TiMnPtAl in F$\bar{4}$3m, platinum-site cobalt (CoPt), substituted fraction x = 1/8 by r2SCAN meta-GGA => lattice parameter a 6.016 Å, ⟨d$_{NN}$⟩ (dopant site, 8-fold coordination) 2.516 Å, relative change in volume per atom 0.101 %
Rb$_{2}$Si$_{2}$Se$_{5}$ in C2/c by DFT (PBEsol) => shortest interatomic contact 2.183 Å
VO in R$\bar{3}$m, (11$\bar{2}$0) surface plane, 5.3-Å-thick slab by r2SCAN meta-GGA (remark: doubtful) => E$_{surf}$ 0.53 J m-2
BaNiRuGe$_{2}$ in I$\bar{4}$m2, neutral germanium antisite on the nickel site (GeNi), 25-site supercell by r2SCAN meta-GGA => electronic density of states near the Fermi level (within about 0.4 eV) 0.505 states/eV per atom
CsRbTlSb in Imm2 by HSE06 hybrid DFT (remark: doubtful: it includes the strain energy of another functional's geometry) => formation energy -0.35 eV/atom
MgZn2S3 in P63mc, neutral Zn vacancy (site 2 of 2), 36-atom cell by HSE06 hybrid DFT (remark: doubtful: the moment doesn't fit the electron count, so bands are partly filled on this k-mesh) => calculated largest E$_{g}$ near the Fermi energy 2.946 eV, calculated energy of the lowest unoccupied state relative to the highest occupied state 0.000 eV, net spin magnetisation per cell 1 μ_B, maximum atom-resolved spin moment 0.463 μ_B
ScTeSe in Cmcm, tellurium-site phosphorus (PTe), P doping level: 8.33% by r2SCAN meta-GGA => electronic density of states near the Fermi level (within about 0.4 eV) 0.202 states/eV per atom
Fe$_{3}$PtNi$_{3}$ in I4mm, (100) surface plane, 6.4-Å-thick slab by r2SCAN meta-GGA => calculated E$_{g}$ 0.00 eV